Simulation summary

DFT (r2SCAN) run on monoclinic CoCrInS3 (space group P2_1/m) finished: PDOS(EF) of cobalt 3d orbitals per eV per atom of Co = 0.30, PDOS(EF) of indium 5s orbitals per eV per atom of In = 0.032, PDOS(EF) of indium 5p orbitals per eV per atom of In = 0.016, PDOS(EF) of chromium 3d orbitals per eV per atom of Cr = 0.068, PDOS(EF) of sulfur 3p orbitals per eV per atom of S = 0.13
DFT (r2SCAN) run on Ba4SnBi (space group I41/amd) finished: PDOS(EF) of barium 5d orbitals per eV per atom of Ba = 0.39, PDOS(EF) of tin 5s orbitals per eV per atom of Sn = 0.030, PDOS(EF) of tin 5p orbitals per eV per atom of Sn = 0.079, PDOS(EF) of bismuth 6s orbitals per eV per atom of Bi = 0.025, PDOS(EF) of bismuth 6p orbitals per eV per atom of Bi = 0.035
DFT (r2SCAN) run on orthorhombic Ru6YZr5 (space group Cmmm) finished: PDOS(EF) of yttrium 4d orbitals per eV per atom of Y = 0.16, PDOS(EF) of zirconium 4d orbitals per eV per atom of Zr = 0.20, PDOS(EF) of ruthenium 4d orbitals per eV per atom of Ru = 0.18
DFT (r2SCAN) run on Hf6ZnIn2 (space group P-62m) finished: PDOS(EF) of hafnium 5d orbitals per eV per atom of Hf = 0.95, PDOS(EF) of zinc 3d orbitals per eV per atom of Zn = 0.045, PDOS(EF) of indium 5s orbitals per eV per atom of In = 0.024, PDOS(EF) of indium 5p orbitals per eV per atom of In = 0.19
DFT (r2SCAN) run on monoclinic Hf3Rh2Zr2 (space group C2/m) finished: PDOS(EF) of hafnium 5d orbitals per eV per atom of Hf = 0.75, PDOS(EF) of zirconium 4d orbitals per eV per atom of Zr = 1.42, PDOS(EF) of rhodium 4d orbitals per eV per atom of Rh = 0.32
DFT (r2SCAN) run on orthorhombic Rh5Sn2Y (space group Immm) finished: PDOS(EF) of yttrium 4d orbitals per eV per atom of Y = 0.23, PDOS(EF) of rhodium 4d orbitals per eV per atom of Rh = 1.11, PDOS(EF) of tin 5s orbitals per eV per atom of Sn = 0.050, PDOS(EF) of tin 5p orbitals per eV per atom of Sn = 0.26
r2SCAN+rVV10 run on monoclinic CoNbTe2 (space group P2_1/c) finished: PDOS(EF) of cobalt 3d orbitals per eV per atom of Co = 0.67, PDOS(EF) of niobium 4d orbitals per eV per atom of Nb = 0.80, PDOS(EF) of tellurium 5s orbitals per eV per atom of Te = 0.007, PDOS(EF) of tellurium 5p orbitals per eV per atom of Te = 0.15
DFT (r2SCAN) run on Ti4Mo2Si5 (space group Ibam) finished: PDOS(EF) of titanium 3d orbitals per eV per atom of Ti = 0.64, PDOS(EF) of molybdenum 4d orbitals per eV per atom of Mo = 0.51, PDOS(EF) of silicon 3p orbitals per eV per atom of Si = 0.056